The (110) facet of Co2 Mg1 Zr1 in Fm$\bar{3}$m, no. 225 (slab thickness = 4.3 Å) was studied in PET-OMat-S (machine-learned potential), where its surface energy per unit area equals 1.56 J m-2.
Within LDA, the (11$\bar{2}$0) facet of Co1 Cu1 Ru2 in P$\bar{6}$m2, no. 187 (slab thickness = 3.9 Å) (remark: doubtful: it includes the strain energy of another functional's geometry) is found to have a surface energy per unit area of 3.33 J m-2.
The (100) facet of Br1 Cl2 Rb1 Sr1 in P4/mbm, no. 127 (slab thickness = 3.8 Å) was studied in PET-OMAD-S (machine-learned potential), where its surface energy per unit area equals 0.25 J m-2.
Within PBEsol, the (110) facet of Mg1 Ni1 Sc1 in P4/mmm, no. 123 (slab thickness = 9.0 Å) is found to have a surface energy per unit area of 1.25 J m-2.
Within r2SCAN, the (001) facet of anticotunnite Mg$_2$Si (slab thickness = 12.0 Å) is found to have a surface energy per unit area of 0.81 J m-2.
The (100) facet of Ti1 V5 in Cmmm, no. 65 (slab thickness = 8.6 Å) was studied in r2SCAN, where its surface energy per unit area equals 2.43 J m-2.
Within PET-OMat-S (machine-learned potential), the (100) surface of TaCo4Ga3 in I4/mmm (6.1 Å film) is found to have a surface energy per unit area of 1.58 J m-2.
The (11$\bar{2}$0) facet of Mo3 Nb4 V2 in P$\bar{3}$m1, no. 164 (slab thickness = 4.5 Å) was studied in vdW-DF-cx (remark: doubtful: it includes the strain energy of another functional's geometry), where its surface energy per unit area equals 2.95 J m-2.
Within r2SCAN, the (110) facet of Mg1 Sc1 Zr2 in Pmm2, no. 25 (slab thickness = 10.3 Å) is found to have a surface energy per unit area of 1.41 J m-2.
The (010) facet of Al6 Mo1 Nb1 in C2/m, no. 12 (slab thickness = 9.7 Å) was studied in PBEsol, where its surface energy per unit area equals 1.95 J m-2.
The (0001) facet of Ba2 Sr7 in P$\bar{3}$m1, no. 164 (slab thickness = 12.3 Å) was studied in PBEsol, where its surface energy per unit area equals 0.47 J m-2.
The (100) facet of Rh1 Ta8 in I4/mmm, no. 139 (slab thickness = 9.7 Å) was studied in HSEsol (remark: doubtful: it includes the strain energy of another functional's geometry), where its surface energy per unit area equals 3.43 J m-2.
Within HSE06, the (001) facet of In2 S2 Se1 in C2/c, no. 15 (slab thickness = 11.9 Å) is found to have a surface energy per unit area of 0.08 J m-2.
The (0001) facet of Mn1 Ni3 in P6$_3$/mmc, no. 194 (slab thickness = 4.0 Å) was studied in HISS (remark: doubtful: it includes the strain energy of another functional's geometry), where its surface energy per unit area equals 1.24 J m-2.
The (110) facet of Al1 Ir1 Ru1 Zr1 in F$\bar{4}$3m, no. 216 (slab thickness = 8.8 Å) was studied in PET-OMat-S+D3(BJ) (machine-learned potential), where its surface energy per unit area equals 2.80 J m-2.
Within LDA, the (001) facet of Na1 O4 S1 in P$\bar{1}$, no. 2 (slab thickness = 5.8 Å) (remark: doubtful: it includes the strain energy of another functional's geometry) is found to have a surface energy per unit area of 0.35 J m-2.
Within PET-OMat-S (machine-learned potential), the (11$\bar{2}$0) facet of B4 Fe1 Ta1 in P6/mmm, no. 191 (slab thickness = 7.7 Å) is found to have a surface energy per unit area of 2.26 J m-2.
Within BEEF-vdW, the (110) facet of Co1 Ni1 Sb2 Zr2 in I$\bar{4}$2d, no. 122 (slab thickness = 4.3 Å) (remark: doubtful: it includes the strain energy of another functional's geometry) is found to have a surface energy per unit area of 1.43 J m-2.
Within HSE06, the (010) surface of Fe4ZnGa in C2/m (8.1 Å film) (remark: doubtful: it includes the strain energy of another functional's geometry) is found to have a surface energy per unit area of 1.45 J m-2.
The (010) facet of La4 N2 O3 in C2/m, no. 12 (slab thickness = 7.3 Å) was studied in PBEsol, where its surface energy per unit area equals 1.00 J m-2.
The (110) facet of L21 YCu$_2$In (slab thickness = 4.6 Å) was studied in HSE06 (remark: doubtful: it includes the strain energy of another functional's geometry), where its surface energy per unit area equals 1.24 J m-2.
Within r²SCAN+SOC, the (100) surface of AuSbS2 in P-1 (10.7 Å film) (remark: doubtful: it includes the strain energy of another functional's geometry) is found to have a surface energy per unit area of 0.21 J m-2.
Within MACE-MPA-0 (machine-learned potential), the (010) surface of MnFe5Co2 in Cmm2 (7.9 Å film) is found to have a surface energy per unit area of 2.38 J m-2.
The (110) facet of Ag1 Ca5 in P4/mmm, no. 123 (slab thickness = 5.3 Å) was studied in PET-OMAD-S (machine-learned potential), where its surface energy per unit area equals 0.46 J m-2.